Crystal & Space group & System & Theory & Remark & Result & observed \\
\hline
Ta4NbC5 & C2/m & (100) surface, 13.7 Å film & vdW-DF-C09 & doubtful: it includes the strain energy of another functional's geometry & surface formation energy 3.95 J m⁻² & - \\
Sc5GaN6 (scandium gallium nitride) & P2/m, #10 & - & GGA-PBE & - & lattice parameter a 5.513 angstrom; b 3.169 angstrom; unit-cell parameter c 7.752 angstrom; density ρ 4.643 g/cm3; average nearest-neighbor distance 2.222 angstrom; mean bond length at the Ga site for 6-fold coordination 2.225 angstrom & - \\
(100) beta-Sn surface & - & 14.8 Å slab & SevenNet-l3i5 (machine-learned potential) & - & surface formation energy 0.29 J m⁻² & Sn (I41/amd): mean surface energy 0.68 J/m² (solid at melting point) \\
InGa2PAs2 & P3m1 & - & AM05 & - & computed occupied-unoccupied gap 0.109 eV & - \\
Bi2ScSbSe2Te4 & Pm, #6 & atomically thin sheet, 1-layer-thick film & HSE06 hybrid DFT & doubtful & EA 4.32 eV & - \\
HfZrPtS6 & - & neutral Hf-on-Pt antisite in a sheet, 36-atom cell & GGA-PBE & - & thickness between the outermost atoms 2.944 angstrom; mean radial displacement of the defect's first coordination shell (positive outward) 0.098 angstrom; maximum host-atom displacement 0.109 angstrom & - \\
HfZrCO & R3m, #160 & F substituting for O (FO), 1 out of 7 & r2SCAN meta-GGA & - & density of electronic states g(E) within roughly 0.4 eV on either side of the Fermi level 0.298 states/eV per atom & - \\
rock-salt NbC & Fm-3m & (110) surface, 11.0 Å film & GGA-PBE & doubtful: it includes the strain energy of another functional's geometry & surface formation energy 3.01 J m⁻² & NbC (Fm-3m): mean surface energy 2.35 J/m² \\